| compound | space group | system | theory | remark | result |
|---|---|---|---|---|---|
| CsNd2CuSe4 (cesium neodymium copper selenide) | Cmcm | gap: HSE06, wavelength: 589, thickness: 500 | an independent-particle absorption spectrum (r²SCAN, shifted to HSE06's gap) | 4f levels left out | calculated energy of the absorption threshold above the fundamental gap 1.17 eV; n(589 nm) 2.72; optical birefringence at 589 nm 0.214 |
| Fe3GaB (iron gallium boride) | C2/m | - | r2SCAN | - | magnetization M 0.0 μB/atom |
| CaBeI4 | P21/c | - | r²SCAN+rVV10 | - | calculated density 4.17 g/cm3; formation energy with respect to competing phases 33 meV/atom; E_coh 3.20 eV per atom |
| garnet-type Sc2Ca3Ge3O12 | - | - | r2SCAN | - | magnetization M 0.0 μB/atom |
| LuV31C31H | C2/m | - | r2SCAN | - | calculated density 6.10 g/cm3; formation energy with respect to competing phases 88 meV/atom; E_coh 6.58 eV per atom; electronic density of states at the Fermi level N(EF) 0.53 per eV per atom |
| HfO2 (hafnium oxide) | Pbcn | (111)-oriented surface | r2SCAN | - | ionisation energy 7.0 eV |
| Ta3HfIn3Ba5O18 | P1 | neutral missing In atom, In-rich | r2SCAN | - | formation enthalpy 0.4 eV |
| Ca3Sn2O7 (calcium tin oxide) | Pnma | - | r2SCAN | - | calculated density 4.96 g/cm3; formation energy with respect to competing phases 28 meV/atom; E_coh 5.33 eV per atom |
| Sn8Cu2PdRhSb4(105) | I4/mmm | - | r2SCAN | perhaps lowered by a distortion | surface formation energy 0.3 J/m^2 |
| Au4Hg2Cd3 | I4/mmm | (001) surface | RPBE | relaxed again to a volume 9% larger than its try's | DFT (RPBE) adsorption energy for O* 2.33 eV; adsorption energy of OOH calculated with the RPBE functional 4.17 eV; RPBE adsorption energy of O relative to that of OOH -1.84 eV |
| intermetallic Ta3VNi2(010) | Fmm2 | - | r2SCAN | - | surface formation energy 2.7 J/m^2 |
| BaBe2WN4 (barium beryllium tungsten nitride) | P31c | (10-10)-oriented surface | r2SCAN | - | surface formation energy 0.9 J/m^2 |
| Ba2NdReO6 (barium neodymium rhenium oxide) | C2/m | (011)-oriented surface | RPBE | - | DFT (RPBE) adsorption energy for H* -0.45 eV |
| ZnHfN2 (zinc hafnium nitride) | P3m1 | - | an optimally tuned hybrid with spin-orbit coupling | - | calculated energy gap 3.3 eV |
| AcAsSe | Pnma | - | HSE06 | - | calculated direct gap Eg^dir 1.05 eV; calculated fundamental gap including spin–orbit effects 1.02 eV |
| RhFe2BO6 | Pnma | - | r²SCAN+U | - | mean atomic volume 10 Å³ per atom |
| UHf3C4 (uranium hafnium carbide) | I-43m | - | r2SCAN | the magnetic order is undecided | magnetization M 0.0 μB/atom |
| Ca6GeO8 | Fm-3m | (100) surface | r2SCAN | - | surface formation energy 0.7 J/m^2 |
| Ba3TiSnS7 | P63 | - | r2SCAN | - | calculated density 3.84 g/cm3; formation energy with respect to competing phases 9 meV/atom; E_coh 4.68 eV per atom |
| HfNbTe4 (hafnium niobium telluride) | P2/m | (001)-oriented surface, slab: large | RPBE | - | DFT (RPBE) adsorption energy for N* 0.43 eV |
| perovskite ZrBaS3 | Pnma | - | r²SCAN+rVV10 | - | K0 79 GPa |
| CsAs3O6 | P21 | - | HSE06 | - | mean atomic volume 22 Å³ per atom |
| Cu2SiSeS2 | Cmc21 | - | HSE06+D3 | - | mean atomic volume 18 Å³ per atom |
| LuSbSe3 | C2/c | - | r²SCAN+rVV10 | - | K0 25 GPa |